DFT results

H₂MnPCO₆ (C2/m), Ge_{P} center, sublattice concentration 1/4 by r²SCAN+rVV10 => net spin magnetization integrated over the cell 19 μB, largest single-site spin moment (m_max) 4.316 μB